{"compound": "one Se atom on free-standing monolayer 1H-WS2 with one S vacancy in the upper face", "system": "at the transition state for passing through", "method": "r²SCAN+rVV10", "remark": "bonds of the sheet break open; the guest pulls one of the sheet's atoms from its place", "height above the sheet's mid-plane [Å]": -0.02, "Bader charge of Se [e]": -0.55, "magnetic moment in the PAW sphere of Se [μB]": 0.00, "shortest distance from the guest Se to the sheet's W [Å]": 2.30, "largest displacement of an atom of the sheet [Å]": 1.26, "deformation energy of the sheet [eV]": 8.65}
{"compound": "Pd substitutional at the S site of freestanding single-layer 1T-SnS2", "method": "r²SCAN+rVV10", "remark": "such values missed their lab check", "transition level above valence band (+1/0) [eV]": 0.37, "transition level below conduction band (+1/0) [eV]": 1.58, "transition level relative to the vacuum level (+1/0) [eV]": -6.74}
{"compound": "reaction W((CH3)3CN)* → W(CH3C(CH2)(CH3)N)* + H* on W(110)", "method": "rev-vdW-DF2", "remark": "this method puts whole depositions too far uphill; a bond is so stretched that an adsorbate may be little more than its pieces; a ligand is bound by another atom than usual", "reaction energy (each species adsorbed separately) [eV]": -0.20}
{"compound": "amorphous In-Ga-Zn oxide (In:Ga:Zn = 1:3:6)", "system": "O atom (neighbours Zn at 1.90 Å (which has 4 O), Zn at 1.94 Å (4 O), Zn at 1.99 Å (4 O), Zn at 2.27 Å (4 O); 2.21 Å from the defect) at an O vacancy (charge +1; the missing O was bonded to 1 Ga and 3 Zn; nearest metals Zn at 1.7 Å, Zn at 2.0 Å, Zn at 2.6 Å, Ga at 2.7 Å and Ga at 3.4 Å)", "method": "LAK on r²SCAN geometries", "remark": "a learned potential made the glass; this form is never the stable one in HSE06", "net s spin on the atom (in its PAW sphere) [electrons]": 0.007, "net p spin on the atom (in its PAW sphere) [electrons]": 0.043}